Calculated properties

RhSi (rhodium silicide) [No. 62], Si interstitial by DFT (PBEsol) (remark: the same calculation in r2SCAN missed its lab check on diffusion in compounds) → migration energy along the b axis 0.39 eV, E_f + E_m for diffusion along [010], stoichiometric crystal at 300 °C 3.46 eV, migration energy along the c axis 0.39 eV, E_a of diffusion along [001], formation energy included, stoichiometric material at 300 °C 3.46 eV